DFT results

Q: What does LDA on r²SCAN+rVV10 geometries give for an m-HfO₂ (001) slab in vacuum (P21/c, 8 cation layers) (with 2 adsorbed H₂O per face in a 26 Å² surface unit cell) (remark: the same calculation in r2SCAN+rVV10 missed its lab check)?
A: The surface energy γ (mean of both faces, relative to the crystal and free H2O at 0 K) is -0.4 J/m^2 and the E_ads per H₂O on the clean slab (negative if exothermic) is -1.966 eV.

Task: estimate the r²SCAN+rVV10 result for a free-standing (110) film of 8 cation layers cut from polar orthorhombic (Pca21) Hf0.5Zr0.5O2 (polar axis c, Hf and Zr in alternate planes, at -1.5% biaxial strain, bare) (remark: not checked against measurements).
Answer: surface energy γ (mean of both faces, relative to the equally strained crystal) 2.1 J/m^2, formation energy from unstrained monoclinic (P21/c) bulk 633.0 meV per cation, E_bulk(parent crystal, same strain) − E_bulk(monoclinic P21/c, unstrained) 61.1 meV per cation and magnitude of the vacuum-level step across the film 0.00 eV

Task: estimate the PBEsol on r²SCAN+rVV10 geometries result for a free-standing (100) film of 5 cation layers cut from monoclinic (P21/c) ZrO2 (bare) (remark: not checked against measurements).
Answer: surface energy γ (mean of both faces) 1.8 J/m^2, ΔE_tot w.r.t. the bulk P21/c phase 633.0 meV per cation and magnitude of the vacuum-level step across the film 0.23 eV